[ωB97M-V//ωB97X-D3(BJ)] the gas-phase dissociation GeCl2(NHMe2)⁻ (in loosely held pieces) → GeCl(NHMe2)⁻ (as loosely held pieces) + Cl (remark: not checked against measurements): 0 K dissociation energy = 4.33 eV
[ωB97M-V//ωB97X-D3(BJ)] gas-phase dissociation Cu(OiPr)⁺ → Cu⁺ + OiPr (remark: not checked against measurements): 0 K dissociation energy = 2.22 eV
[ωB97M-V//ωB97X-D3(BJ)] gas-phase dissociation ZrEtCl2⁻ (rearranged) → ZrCl2 + C2H5⁻ (remark: not checked against measurements; a ground state's spin is unsure): 0 K dissociation energy = 4.25 eV
[ωB97M-V//ωB97X-D3(BJ)] gas-phase dissociation Al(EtCp)Me2⁻ (rearranged) → Al(EtCp)Me⁻ (rearranged) + CH3 (remark: not checked against measurements; the ion is at best metastable): 0 K dissociation energy = 2.10 eV
[ωB97M-V//ωB97X-D3(BJ)] the gas-phase dissociation N(OH)⁻ → N + OH⁻ (remark: not checked against measurements; more diffuse functions might bind the anion more; the ion is at best metastable): 0 K dissociation energy = 1.27 eV
[ωB97M-V//ωB97X-D3(BJ)] gas-phase dissociation CdMe2⁺ → CdMe + CH3⁺ (remark: not checked against measurements): 0 K dissociation energy = 3.85 eV
[ωB97M-V//ωB97X-D3(BJ)] reaction SiBr3I⁺(g) → SiBr3(g) + I⁺(g) (remark: not checked against measurements): 0 K dissociation energy = 3.60 eV
[ωB97M-V//ωB97X-D3(BJ)] gas-phase fragmentation of the MnCl(CO)3⁻ anion to Mn(CO)3⁻ and atomic chlorine (remark: not checked against measurements; the double hybrid and the other functionals disagree; a ground state's spin is unsure; spin-contaminated): 0 K dissociation energy = 4.98 eV
[ωB97M-V//ωB97X-D3(BJ)] gas-phase reaction RuFCl3⁻ → RuCl3 + F⁻ (remark: not checked against measurements): 0 K dissociation energy = 4.30 eV
[ωB97M-V//ωB97X-D3(BJ)] gas-phase dissociation GaHMeCl⁻ → GaHMe + Cl⁻ (remark: not checked against measurements): 0 K dissociation energy = 1.58 eV
[ωB97M-V//ωB97X-D3(BJ)] gas-phase dissociation Ta(NEt)I3⁻ → Ta(NEt)I2 + I⁻ (remark: not checked against measurements): 0 K dissociation energy = 2.24 eV
[ωB97M-V//ωB97X-D3(BJ)] gas-phase reaction RuFCl⁻ → RuF + Cl⁻ (remark: not checked against measurements): 0 K dissociation energy = 2.89 eV
[ωB97M-V//ωB97X-D3(BJ)] gas-phase dissociation Cu(nacnac)(PH3)⁺ → Cu(nacnac)⁺ + PH3, nacnac: N,N'-dimethyl-2,4-pentanediiminato (remark: not checked against measurements): 0 K dissociation energy = 1.43 eV
[ωB97M-V//ωB97X-D3(BJ)] gas-phase dissociation ZrMeF⁺ → ZrMe⁺ + F (remark: not checked against measurements): 0 K dissociation energy = 6.27 eV
[ωB97M-V//ωB97X-D3(BJ)] the gas-phase dissociation YH(OMe)2⁺ (rearranged) → Y(OMe)2⁺ + H (remark: not checked against measurements): 0 K dissociation energy = 1.03 eV
[ωB97M-V//ωB97X-D3(BJ)] RuI3⁺ formation from gaseous RuI4⁺ by neutral loss of I (remark: not checked against measurements; includes a large, rough spin-orbit shift; a ground state's spin is unsure): 0 K dissociation energy = 1.60 eV